LC-ωPBE-D3(BJ)/SMD//B3LYP-D4 with no outer waters predicts that the conversion of singlet distorted octahedral [SnCl(OH)3(H2O)2] to singlet trigonal bipyramidal [SnCl(OH)3(H2O)] in aqueous solution (balanced with H2O(l)) (remark: not checked against measurements) has a standard free energy change ΔG° at 25 °C of 0.4 kJ mol⁻¹. r2SCAN-D4/SMD//B3LYP-D4 with no outer waters gives the aqueous conversion of [In(CH4N2S)(H2O)5]³⁺ (octahedral, singlet, ligand bound by 1 S) to [In(CH4N2S)(H2O)6]³⁺ (pentagonal bipyramidal, singlet, ligand bound by 1 S) (balanced by liquid water; ligand, in any protonation state: thiourea) (remark: not checked against measurements) a standard free energy change ΔG° at 25 °C of 15.0 kJ mol⁻¹. ωB97M-V/SMD//B3LYP-D4 with no outer waters predicts that the aqueous conversion of [YF(OH)(H2O)6]⁺ (dodecahedral, singlet) to [YF(OH)(H2O)5]⁺ (capped octahedral, singlet) (balanced by liquid water) (remark: not checked against measurements) has a standard free energy change ΔG° at 25 °C of 0.4 kJ mol⁻¹. LC-ωPBE-D3(BJ)/SMD//B3LYP-D4 with no outer waters gives the aqueous conversion of [Zn(C3H4N2)(OH)(H2O)3]⁺ (trigonal bipyramidal, singlet, ligand bound by 1 ring N, protonated at ring N) to [Zn(C3H3N2)(H2O)5]⁺ (octahedral, singlet, ligand bound by 1 ring N) (balanced by liquid water; ligand, in any protonation state: pyrazole) (remark: not checked against measurements) a standard free energy change ΔG° at 25 °C of 17.5 kJ mol⁻¹. LC-ωPBE-D3(BJ)/SMD//B3LYP-D4 with no outer waters gives the aqueous conversion of [Fe(C10H12N2O8)(H2O)]⁻ (pentagonal bipyramidal, sextet, ligand bound by 2 amine N and 4 carboxyl O) to [Fe(C10H12N2O8)]⁻ (octahedral, sextet, ligand bound by 2 amine N and 4 carboxyl O) (balanced by liquid water; ligand, in any protonation state: ethylenediaminetetraacetate) (remark: not checked against measurements; a ligand is largely a radical, so the oxidation state is only formal) a standard free energy change ΔG° at 25 °C of -16.8 kJ mol⁻¹. ωB97M-V/SMD//B3LYP-D4 with 12 explicit outer waters and a learned potential's vibrations predicts that the aqueous conversion of [Zn(NO3)2(H2O)4] (octahedral, singlet, ligand bound by 2 O) to [Zn(NO3)2(H2O)2] (tetrahedral, singlet, ligand bound by 2 O) (balanced by liquid water; ligand, in any protonation state: nitrate) (remark: not checked against measurements; unsure by about 10 kJ/mol) has a standard free energy change ΔG° at 25 °C of 31.0 kJ mol⁻¹. PBE0-D3(BJ)/SMD//B3LYP-D4 with no outer waters gives the aqueous conversion of [RuOF5]⁻ (octahedral, singlet) to [RuOF5]⁻ (octahedral, triplet) (remark: not checked against measurements; a closed shell was kept, though an open one is lower) a standard free energy change ΔG° at 25 °C of -8.1 kJ mol⁻¹. LC-ωPBE-D3(BJ)/SMD//B3LYP-D4 with no outer waters predicts that the aqueous conversion of [Cu(C2F3O2)(H2O)5]⁺ (octahedral, doublet, ligand bound by 1 carboxyl O) to [Cu(C2F3O2)(H2O)4]⁺ (square pyramidal, doublet, ligand bound by 1 carboxyl O) (balanced by liquid water; ligand, in any protonation state: trifluoroacetate) (remark: not checked against measurements) has a standard free energy change ΔG° at 25 °C of -4.5 kJ mol⁻¹. PBE0-D3(BJ)/SMD//B3LYP-D4 with no outer waters predicts that the aqueous conversion of [Al(C6H6NO6)(H2O)2] (octahedral, singlet, ligand bound by 1 amine N and 3 carboxyl O) to [Al(C6H6NO6)(H2O)] (trigonal bipyramidal, singlet, ligand bound by 1 amine N and 3 carboxyl O) (balanced by liquid water; ligand, in any protonation state: nitrilotriacetate) (remark: not checked against measurements) has a standard free energy change ΔG° at 25 °C of 13.1 kJ mol⁻¹. PBE0-D3(BJ)/SMD//B3LYP-D4 with no outer waters predicts that the aqueous conversion of [Al(C2O4)(OH)(H2O)3] (octahedral, singlet, ligand bound by 2 carboxyl O) to [Al(C2O4)(OH)(H2O)2] (trigonal bipyramidal, singlet, ligand bound by 2 carboxyl O) (balanced by liquid water; ligand, in any protonation state: oxalate) (remark: not checked against measurements) has a standard free energy change ΔG° at 25 °C of 6.8 kJ mol⁻¹. PBE0-D3(BJ)/SMD//B3LYP-D4 with no outer waters predicts that the aqueous conversion of [Mo(OH)5(H2O)]⁻ (distorted octahedral, triplet) to [Mo(OH)5]⁻ (trigonal bipyramidal, triplet) (balanced with H2O(l)) (remark: not checked against measurements) has a standard free energy change ΔG° at 25 °C of -18.9 kJ mol⁻¹. ωB97M-V/SMD//B3LYP-D4 with no outer waters gives the aqueous conversion of [Bi(C3H4N2)(H2O)7]³⁺ (dodecahedral, singlet, ligand bound by 1 ring N, protonated at ring N) to [Bi(C3H4N2)(H2O)5]³⁺ (pentagonal pyramidal, singlet, ligand bound by 1 ring N, protonated at ring N) (balanced by liquid water; ligand, in any protonation state: imidazole) (remark: not checked against measurements) a standard free energy change ΔG° at 25 °C of 3.8 kJ mol⁻¹. LC-ωPBE-D3(BJ)/SMD//B3LYP-D4 with no outer waters predicts that the aqueous conversion of [HfF4(H2O)2] (octahedral, singlet) to [HfF4(H2O)3] (capped trigonal prismatic, singlet) (balanced with H2O(l)) (remark: not checked against measurements) has a standard free energy change ΔG° at 25 °C of 23.0 kJ mol⁻¹. r2SCAN-D4/SMD//B3LYP-D4 with no outer waters gives the aqueous conversion of [Cu(C3H10N2)(H2O)]⁺ (distorted trigonal planar, singlet, ligand bound by 2 amine N) to [Cu(C3H10N2)(H2O)2]⁺ (tetrahedral, singlet, ligand bound by 2 amine N) (balanced by liquid water; ligand, in any protonation state: 1,3-diaminopropane) (remark: not checked against measurements) a standard free energy change ΔG° at 25 °C of 5.6 kJ mol⁻¹. r2SCAN-D4/SMD//B3LYP-D4 with no outer waters gives the aqueous conversion of [Co(CO3)(H2O)4] (distorted octahedral, quartet, ligand bound by 2 O) to [Co(CO3)(H2O)3] (trigonal bipyramidal, quartet, ligand bound by 2 O) (balanced by liquid water; ligand, in any protonation state: carbonate) (remark: not checked against measurements) a standard free energy change ΔG° at 25 °C of 11.4 kJ mol⁻¹. LC-ωPBE-D3(BJ)/SMD//B3LYP-D4 with no outer waters predicts that the aqueous conversion of [Bi(H2PO4)(H2O)7]²⁺ (square antiprismatic, singlet, ligand bound by 1 phosphoryl O, protonated at phosphoryl O ×2) to [Bi(H2PO4)(H2O)6]²⁺ (capped trigonal prismatic, singlet, ligand bound by 1 phosphoryl O, protonated at phosphoryl O ×2) (balanced by liquid water; ligand, in any protonation state: phosphate) (remark: not checked against measurements) has a standard free energy change ΔG° at 25 °C of -3.4 kJ mol⁻¹. LC-ωPBE-D3(BJ)/SMD//B3LYP-D4 with no outer waters gives the aqueous conversion of [FeCl3(H2O)2]⁻ (trigonal bipyramidal, quintet) to [FeCl3(H2O)3]⁻ (octahedral, quintet) (balanced with H2O(l)) (remark: not checked against measurements) a standard free energy change ΔG° at 25 °C of 25.6 kJ mol⁻¹. LC-ωPBE-D3(BJ)/SMD//B3LYP-D4 with no outer waters gives the aqueous conversion of [Cu(C2H7NO)(H2O)2]⁺ (T-shaped, singlet, ligand bound by 1 amine N, protonated at alcohol O) to [Cu(C2H7NO)(H2O)]⁺ (T-shaped, singlet, ligand bound by 1 alcohol OH and 1 amine N, protonated at coordinated alcohol O) (balanced by liquid water; ligand, in any protonation state: ethanolamine) (remark: not checked against measurements) a standard free energy change ΔG° at 25 °C of -13.7 kJ mol⁻¹. ωB97M-V/SMD//B3LYP-D4 with no outer waters gives the aqueous conversion of [Zn(C4H4O5)(H2O)5] (octahedral, singlet, ligand bound by 1 carboxyl O, protonated at alcohol O) to [Zn(C4H4O5)(H2O)4] (octahedral, singlet, ligand bound by 2 carboxyl O, protonated at alcohol O) (balanced by liquid water; ligand, in any protonation state: L-malate) (remark: not checked against measurements) a standard free energy change ΔG° at 25 °C of 8.8 kJ mol⁻¹. PBE0-D3(BJ)/SMD//B3LYP-D4 with no outer waters predicts that the aqueous conversion of [RuOF3(OH)(H2O)] (distorted octahedral, singlet) to [RuOF3(OH)(H2O)] (octahedral, triplet) (remark: not checked against measurements) has a standard free energy change ΔG° at 25 °C of 0.9 kJ mol⁻¹. PBE0-D3(BJ)/SMD//B3LYP-D4 with no outer waters gives the aqueous conversion of [BiF2(OH)(H2O)2] (distorted square pyramidal, singlet) to [BiF2(OH)(H2O)3] (octahedral, singlet) (balanced by liquid water) (remark: not checked against measurements) a standard free energy change ΔG° at 25 °C of 10.6 kJ mol⁻¹. PBE0-D3(BJ)/SMD//B3LYP-D4 with no outer waters gives the aqueous conversion of [VO2(C4H4O6)(H2O)]⁻ (distorted trigonal bipyramidal, singlet, ligand bound by 1 alcohol O and 1 carboxyl O, protonated at alcohol O and carboxyl O) to [VO(C4H3O6)(OH)(H2O)]⁻ (octahedral, singlet, ligand bound by 1 alcohol O and 2 carboxyl O, protonated at alcohol O) (balanced by liquid water; ligand, in any protonation state: L-tartrate) (remark: not checked against measurements) a standard free energy change ΔG° at 25 °C of 12.6 kJ mol⁻¹. LC-ωPBE-D3(BJ)/SMD//B3LYP-D4 with no outer waters gives the aqueous conversion of [Cu(NH3)(H2O)4]²⁺ (square pyramidal, doublet) to [Cu(NH3)(H2O)5]²⁺ (octahedral, doublet) (balanced with H2O(l)) (remark: not checked against measurements) a standard free energy change ΔG° at 25 °C of 2.0 kJ mol⁻¹. PBE0-D3(BJ)/SMD//B3LYP-D4 with no outer waters gives the aqueous conversion of [Mn(OH)4(H2O)2]⁻ (octahedral, quintet) to [Mn(OH)4]⁻ (square planar, quintet) (balanced with H2O(l)) (remark: not checked against measurements; a structure keeps a stray imaginary mode) a standard free energy change ΔG° at 25 °C of -11.7 kJ mol⁻¹. ωB97M-V/SMD//B3LYP-D4 with no outer waters gives the aqueous conversion of [VO2(C3H4O4)(H2O)3]⁺ (distorted octahedral, singlet, ligand bound by 1 carboxyl O, protonated at carboxyl O ×2) to [VO(C3H4O4)(OH)2(H2O)2]⁺ (octahedral, singlet, ligand bound by 1 carboxyl O, protonated at carboxyl O ×2) (balanced by liquid water; ligand, in any protonation state: malonate) (remark: not checked against measurements) a standard free energy change ΔG° at 25 °C of 7.8 kJ mol⁻¹. PBE0-D3(BJ)/SMD//B3LYP-D4 with no outer waters gives the aqueous conversion of [Zn(C2HO4)(H2O)4]⁺ (octahedral, singlet, ligand bound by 2 carboxyl O, protonated at carboxyl O) to [Zn(C2HO4)(H2O)3]⁺ (trigonal bipyramidal, singlet, ligand bound by 2 carboxyl O, protonated at carboxyl O) (balanced by liquid water; ligand, in any protonation state: oxalate) (remark: not checked against measurements) a standard free energy change ΔG° at 25 °C of 7.7 kJ mol⁻¹. LC-ωPBE-D3(BJ)/SMD//B3LYP-D4 with no outer waters predicts that the aqueous conversion of [WO2(C9H6NO)(OH)(H2O)] (distorted octahedral, singlet, ligand bound by 1 phenolic O and 1 ring N) to [WO2(C9H6NO)(OH)] (trigonal bipyramidal, singlet, ligand bound by 1 phenolic O and 1 ring N) (balanced by liquid water; ligand, in any protonation state: 8-hydroxyquinolinate) (remark: not checked against measurements) has a standard free energy change ΔG° at 25 °C of 8.1 kJ mol⁻¹. LC-ωPBE-D3(BJ)/SMD//B3LYP-D4 with no outer waters gives the aqueous conversion of [Co(S2O3)(H2O)5] (octahedral, quartet, ligand bound by 1 S) to [Co(S2O3)(H2O)4] (octahedral, quartet, ligand bound by 1 S and 1 sulfuryl O) (balanced by liquid water; ligand, in any protonation state: thiosulfate) (remark: not checked against measurements) a standard free energy change ΔG° at 25 °C of -0.5 kJ mol⁻¹. LC-ωPBE-D3(BJ)/SMD//B3LYP-D4 with no outer waters predicts that the aqueous conversion of [Co(C3H2O4)(H2O)4] (octahedral, quartet, ligand bound by 2 carboxyl O) to [Co(C3H2O4)(H2O)3] (trigonal bipyramidal, quartet, ligand bound by 2 carboxyl O) (balanced by liquid water; ligand, in any protonation state: malonate) (remark: not checked against measurements) has a standard free energy change ΔG° at 25 °C of 4.0 kJ mol⁻¹. PBE0-D3(BJ)/SMD//B3LYP-D4 with no outer waters predicts that the aqueous conversion of [In(NO3)(OH)(H2O)4]⁺ (octahedral, singlet, ligand bound by 1 O) to [In(NO3)(OH)(H2O)5]⁺ (pentagonal bipyramidal, singlet, ligand bound by 1 O) (balanced by liquid water; ligand, in any protonation state: nitrate) (remark: not checked against measurements) has a standard free energy change ΔG° at 25 °C of 24.7 kJ mol⁻¹. ωB97M-V/SMD//B3LYP-D4 with 12 explicit outer waters and a learned potential's vibrations predicts that the aqueous conversion of [Fe(C6H4NO2)(H2O)4]²⁺ (octahedral, sextet, ligand bound by 1 carboxyl O and 1 ring N) to [Fe(C6H5NO2)(OH)(H2O)4]²⁺ (octahedral, sextet, ligand bound by 1 carboxyl O, protonated at ring N) (balanced by liquid water; ligand, in any protonation state: picolinate) (remark: not checked against measurements; unsure by about 10 kJ/mol) has a standard free energy change ΔG° at 25 °C of 17.0 kJ mol⁻¹. LC-ωPBE-D3(BJ)/SMD//B3LYP-D4 with no outer waters predicts that the aqueous conversion of [Cu(C6H5O7)(H2O)]²⁻ (roughly tetrahedral, singlet, ligand bound by 1 alcohol OH and 2 carboxyl O, protonated at coordinated alcohol O) to [Cu(C6H5O7)(H2O)2]²⁻ (tetrahedral, singlet, ligand bound by 1 alcohol OH and 1 carboxyl O, protonated at coordinated alcohol O) (balanced by liquid water; ligand, in any protonation state: citrate) (remark: not checked against measurements) has a standard free energy change ΔG° at 25 °C of 12.5 kJ mol⁻¹.